crystal	space group	system	functional	remark	result
reaction between adsorbed Al(CH3CH(CH2)CH3)2 and adsorbed Ta(CH3)3Cl2 yielding Al(CH3CH(CH2)CH3)2Cl and Ta(CH3)3Cl adsorbates on aluminum-terminated Al3Ta(110)	-	-	rev-vdW-DF2	this method missed its lab check; an adsorbed state has a lower form, perhaps behind a barrier; a lower minimum lies just before the saddle; further bonds break past the saddle; the top lies below the separated reactants or products	E_a relative to separately adsorbed reactants -0.70 eV
HfZrO4	No. 4	H dopant on an O site (HO), ordered alloy, 2a site coordinated by 2 Zr, 1 Hf and 1 O at an average distance of 2.21 Å	DD-RSH-CAM	the carriers may be the host's own; a charge may not be stable; this method missed its lab check on levels	ZPL energy for hole capture by the 0 charge state 5.66 eV; lattice relaxation energy for hole capture by the 0 charge state 1.01 eV; mean phonon energy ħω for hole capture at q = 0 67 meV; lower-bound Huang-Rhys factor for capture of a hole by the defect with charge 0 15.1; crossing-point barrier for nonradiative multiphonon hole capture by the center in charge state 0 5.35 eV; E_em (radiative h⁺ capture, initial charge 0) 4.65 eV
CuAl as a non-crystalline solid	-	rapidly cooled from the liquid state	DFT-PBEsol	a learned potential made the glass	DOS(E_F) 0.28 states/(eV atom); energy above the C2/m crystal 0.118 eV/atom
clean β-Si3N4(0001) surface	-	reacted SiMe3(NMe2) (split into C4H11NSi (on N and Si), H (on N) and CH3 (on Si)), coverage 0.67 × 10¹⁴ cm⁻²	r²SCAN on r²SCAN+rVV10 geometries	the surface is metastable, as it has a lower form; other products may be lower	ΔVL on adsorption with respect to the adsorbate-free substrate -1.33 eV
the gas-phase reaction Si(CF3)(OMe)3 → Si(CF3)(OMe)2 + OMe	-	-	a collision-limit estimate on r²SCAN-D4//PBE0-D3(BJ)	not checked against measurements	log10 of the upper-bound first-order rate constant (s⁻¹) in the high-pressure limit at 200 °C -32.7; log10 of the upper-bound first-order rate constant (s⁻¹) in the high-pressure limit at 300 °C -23.5; log10 of the upper-bound first-order rate constant (s⁻¹) in the high-pressure limit at 400 °C -17.1
an isolated pair of neutral Mn and Mo atoms	-	lowest electronic state found, relative to the separate atoms	scalar-relativistic Hartree-Fock	not checked against measurements	potential energy of interaction with the atoms 0.25 Å apart 10704.5 eV; potential energy of interaction with the atoms 0.3 Å apart 7019.1 eV; potential energy of interaction with the atoms 0.35 Å apart 4681.3 eV; potential energy of interaction with the atoms 0.4 Å apart 3265.5 eV; potential energy of interaction with the atoms 0.45 Å apart 2343.2 eV; potential energy of interaction with the atoms 0.5 Å apart 1713.9 eV
atomic N adsorbed on Si(111), with one CH3 on each top Si atom	-	coverage 0.87 per nm²	r²SCAN+rVV10	a bond of the surface opens	deformation energy of the substrate 2.66 eV; adsorbate-slab interaction energy, excluding deformation energies -6.47 eV; non-local dispersion part of the adsorption energy -0.10 eV; ΔZPE_ads 0.11 eV; highest normal-mode wavenumber of the adsorbate in the harmonic approximation 909 1/cm
reaction SiClOC(CH3)(CHC(CH3)(O))* → acac* + SiCl* on Ni/Si-terminated NiSi(010) (axes b < a < c)	-	acac: acetylacetonate	optB88-vdW//rev-vdW-DF2	the same calculation in rev-vdW-DF2 missed its lab check	activation energy (E_a) relative to the adsorbed reactant state 0.31 eV
Pb2ZrTiO6	No. 160	Bi dopant on a Pb site (BiPb), Wyckoff 3a site, 9-fold coordinated by O, mean neighbour distance 2.77 Å	r²SCAN with HSE06 band edges + a polaron self-interaction correction	spin-orbit coupling matters here, and is left out; a lower state may be missing; the carriers may be the host's own; a charge may not be stable; the host's gap is unsure; this method missed its lab check	acceptor level (-1/0) above E_v 3.51 eV; acceptor level (-1/0) below E_c 0.37 eV
Ni2Si	Pnma	0.2 at.% excess Si	PBEsol + transition-state theory with r²SCAN vibrations	the same calculation in r2SCAN missed its lab check on diffusion in compounds; a lower path may exist	activation energy for net-transport (non-tracer) diffusion of whole formula units along the c axis at 300 °C 1.35 eV; log10 D_c of whole formula units (D_c in cm²/s, net transport along c, not tracer) at 100 °C -23.7; log10 D_c of whole formula units (D_c in cm²/s, net transport along c, not tracer) at 300 °C -17.0; log10 D_c of whole formula units (D_c in cm²/s, net transport along c, not tracer) at 400 °C -15.3
Ta3Ga2	No. 127	r2SCAN-optimized geometry	DFT-PBEsol	-	ρλ along the a axis at constant λ 26.5 ×10⁻¹⁶ Ω m²; ρλ along the c axis at constant λ 11.7 ×10⁻¹⁶ Ω m²; ρλ (constant λ, from direction-averaged σ) 18.7 ×10⁻¹⁶ Ω m²
an extra Ru atom in organosilicate glass (SiCOH) with CH2 as a quarter of its bridges	-	charge +1, Fermi level at mid-gap, mean over cells' lowest sites	DFT-r2SCAN	not checked against measurements; the glass is a bond-switching model	incorporation energy with respect to bulk Ru 5.11 eV; solution energy referenced to the isolated Ru atom -1.16 eV
Si–O bond cleavage in Si(OH)2F-OSiH3 (SiO2 cluster model) by HF with H3PO4 in aqueous solution	-	3 additional explicit water molecules, 1 M preassociated etchant, associative pathway	r²SCAN-D4/SMD//B3LYP-D4	this method missed its lab check	Gibbs free energy of activation ΔG‡ at 25 °C for the greatest climb from the reactants or any previously reached minimum 36.2 kJ/mol; log10 of the reaction rate per bond in 1/s from the Eyring equation at 25 °C with the preassociated etchant complex at 1 M 6.4
short-circuited WN(0001)/Hf0.5Zr0.5O2(111)/WN(0001) capacitor with a polar Pca2_1 film and N-terminated electrodes	-	6 cation planes in the ordered alloy film, lattice mismatch taken up by straining the NiAs-type WN, sharp-interface monodomain model, polarization relative to the cubic fluorite parent	PBEsol on r²SCAN+rVV10 geometries	not checked against measurements; an electrode reconstructed	electric field across the film thickness (negative when opposing the polarisation) 3.7 MV/cm
amorphous multicomponent oxide with In, Ga and Zn cations in a mole ratio of 4:1:1	-	O atom (neighbours In at 2.19 Å (which has 6 O), In at 2.25 Å (6 O), In at 2.32 Å (5 O), In at 2.35 Å (5 O); 2.6 Å from the defect) at an O vacancy (charge +1; the missing O was bonded to 3 In; nearest metals In at 1.8 Å, In at 2.3 Å, In at 2.7 Å, In at 3.8 Å and In at 3.9 Å)	DFT-r2SCAN	not checked against measurements; a learned potential made the glass; it may ionize in a larger cell; this form is never the stable one in HSE06	¹⁷O isotropic hfcc -90.0 MHz; ¹⁷O hyperfine principal value (smallest in magnitude) -79.0 MHz; ¹⁷O HFC tensor principal value of intermediate magnitude -79.0 MHz; ¹⁷O hyperfine principal value (largest in magnitude) -112 MHz
2H-MoSe2 (P63/mmc) with As on 2.08% of the Se sites (6.7×10²⁰ cm⁻³)	-	bulk layered crystal, periodic array of neutral dopants, at the undoped r2SCAN+rVV10 lattice, no spin-orbit coupling	LAK on r²SCAN+rVV10 geometries	not checked against measurements	valence-band shift ΔE_v relative to the undoped crystal, aligned at the host cores 0.087 eV; spectral weight retained by the valence band edge 94 %; As contribution to the valence band maximum 3.0 %; dopant-induced CB edge shift (host-core reference) 0.028 eV; spectral weight retained by the conduction band edge 98 %; CBM weight on As 0.1 %
Pca2_1 Hf0.5Zr0.5O2:Al with 6.25% Al on the cation sublattice and 1.56% compensating plus 1.56% uncompensated V_O on the O sublattice	-	0 GPa, one Hf15Zr15Al2O62 quasirandom supercell, spatially uniform +P to −P switching, tetragonal pathway	HSE06 on r²SCAN+rVV10 geometries	not checked against measurements; the tetragonal structure is distorted	ferroelectric switching barrier 60.0 meV per formula unit
α-cristobalite SiO2(101) surface with 2.4 trimethylsiloxy groups/nm² and 2.4 OH/nm²	-	etch step (*O)Si(CH3)3 + SF4(g) → (*O)SiF(CH3)2 + CH3(SF3)(g) (SF4 replacing CH3), A = 1.63 nm² per surface cell	transition-state theory on ωB97M-V//r²SCAN+rVV10	r2SCAN+rVV10 missed its lab check on barriers; a lower path may exist	log10 of the reaction rate per free site (s⁻¹) from the gas at 1 Torr and 25 °C -34.2; log10 of the reaction rate per free site (s⁻¹) from the gas at 1 Torr and 250 °C -19.3; log10 of the reaction rate per free site (s⁻¹) from the gas at 1 Torr and 600 °C -11.2; log10 of the kinetic constant in s⁻¹ for the adsorbed molecule passing over the barrier at 25 °C -27.4; log10 of the kinetic constant in s⁻¹ for the adsorbed molecule passing over the barrier at 250 °C -10.6; log10 of the kinetic constant in s⁻¹ for the adsorbed molecule passing over the barrier at 600 °C -1.7
clean TiN (100) facet	-	reaction Ru(tmm)(CO)3 → Ru(tmm)(CO)2* + CO* (Ru(tmm)(CO)3 = tricarbonyl(trimethylenemethane)ruthenium) at a full inhibitor layer of bis(dimethylamino)dimethylsilane (bound by SiMe2(NMe2)2 → SiC4H12N* + C2H6N*; 1.1 per nm²), slab cell with a surface area of 1.78 nm²	optB88-vdW//r²SCAN+rVV10	not checked against measurements	ΔE_r for forming the adsorbed products from the non-interacting reactants 0.17 eV
amorphous indium gallium oxide with an atomic In:Ga ratio of 1:2	-	In atom (neighbours O at 2.19, 2.21, 2.23, 2.28 and 2.30 Å; H at 1.87 Å; nearest metal Ga at 3.14 Å; 1.87 Å from the defect) at interstitial H (charge -1; as H on metal; nearest metals In at 1.9 Å, In at 1.9 Å, Ga at 2.7 Å, Ga at 2.8 Å and Ga at 3.3 Å)	HSE06 ΔSCF on r²SCAN geometries	not checked against measurements; a learned potential made the glass; usually not the lowest form at this charge; without the cell's charged background, about 0.2 eV higher per unit of positive charge	In 3d binding energy relative to the average for indium in the defect-free film 0.29 eV
W	Im-3m	free-standing 0.45 nm thick (110) film, 2 atomic layers	PBEsol + non-self-consistent spin-orbit coupling on rescaled r²SCAN geometries	-	Fermi-level DOS per atom 0.963 states/(eV atom)
Ge (Fd-3m) with Al on 0.463% of the Ge sites (2.0×10²⁰ cm⁻³)	-	periodic array of neutral dopants, at the undoped r2SCAN lattice	DFT-r2SCAN	-	average linear lattice strain if the cell were allowed to relax 0.013 %; linear lattice strain per unit dopant concentration 0.63 Å^3
TiO2 in the rutile structure with Al on 2 of the Ti sites and 1 O site left vacant in 16 formula units	-	(100) film strained to lattice-match RuO2, minimum-energy configuration among those sampled, P1 space group, ideal rutile coordinate system	DFT (LDA)	not checked against measurements; the rutile cell can't hold a distortion that may lower it; undoped rutile TiO2 comes out much too soft; includes local shifts around the defects	average polar shift of Ti in the a direction 0.041 Å; average Ti polar off-centering along b 0.040 Å; avg. Ti polar shift ∥ c 0.102 Å
a-InGaZnO4 cooled at a rate of 3 × 10¹² K/s	-	Zn atom (bonded to 4 O; 3.43 Å from the defect) at an O vacancy (charge +2; the missing O was bonded to 2 In and 1 Ga; nearest metals In at 2.5 Å, In at 2.6 Å, Ga at 2.6 Å, Ga at 3.2 Å and Zn at 3.2 Å)	DFT-r2SCAN	not checked against measurements; a learned potential made the glass; without the cell's charged background, about 0.2 eV higher per unit of positive charge; with the core hole its sign may differ	Zn 1s BE shift (initial state only) vs. mean Zn BE of the defect-free film -0.08 eV; change in the atom's initial-state Zn 1s binding energy on introducing the defect -0.04 eV
gaseous GeCl2(OH)2⁺	-	doublet, cation of: dichlorodihydroxygermane	ωB97X-D3(BJ)	-	E_ZPE 0.828 eV; lowest harmonic vibrational frequency 119 1/cm; maximum harmonic wavenumber ν̃_max 3840 1/cm
3R-MoS2	No. 160	N dopant on a S site (NS), Wyckoff 3a site, 3-fold coordinated by Mo, mean neighbour distance 2.40 Å	r²SCAN+rVV10 with HSE06 band edges	this method missed its lab check	highest stable charge state 0.00 e; lowest thermodynamically stable charge state -1 e
gas-phase dissociative ionization e⁻ + SiMe2Et → SiMeEt⁺ + CH3 + 2 e⁻	-	-	ωB97M-V//ωB97X-D3(BJ)	not checked against measurements	thermochemical threshold at 0 K 10.20 eV
Pt/1T-SnS2 monolayer with one upper-face S monovacancy (one Pt atom, no substrate)	-	at the site where it settles coming from above	r²SCAN+rVV10	this method missed its lab check	z − z_mid, with z_mid the mid-plane of the sheet 1.50 Å
perovskite BaTiO3 containing 1 Ba vacancy and 2 interstitial H per 8 formula units	-	0 K clamped monodomain response, lowest-energy atomic arrangement found, zero-stress geometry in P1, axes a_pc ≤ b_pc ≤ c_pc	r²SCAN+rVV10 with PBEsol's Born charges and ε∞	this method missed its lab check; the cell is polar, so this may be a frozen ferroelectric's response	smallest eigenvalue of the static dielectric tensor 24.3; intermediate principal static relative permittivity 32.5; largest principal component of the total (electronic + ionic) static dielectric tensor 107
bixbyite In2O3	No. 206	N dopant on an O site neighboring a Sn dopant on an In site (NO–SnIn), charge 0, on the In site with 6 O at 2.18 Å, atom: In with 1 N at 2.12 Å and 5 O at 2.17 to 2.27 Å, 2.1 Å from the defect	DFT-r2SCAN	-	ground-state Bader charge of In 1.87 e; Δq_Bader(In) relative to the pristine bulk -0.06 e
(100)-oriented δ-ZnCl2 surface	-	reaction Zn* + 2 Cl* + en(g) → Zn vacancy + ZnCl2(en)(g) (en = ethylenediamine) at a top Zn atom (originally bonded to 4 Cl), A = 1.82 nm² per surface cell	r²SCAN+rVV10	not checked against measurements	net reaction energy per atom removed 0.78 eV
wurtzite GaN alloyed with Mg and Hf at 12.5% and 12.5% of the cation sites, respectively	-	fully relaxed, single Ga36Mg6Hf6N48 SQS, single domain	r²SCAN+rVV10	not checked against measurements	elastic modulus C11 305 GPa; elastic modulus C12 135 GPa; elastic modulus C13 112 GPa; elastic modulus C33 275 GPa; elastic modulus C44 83 GPa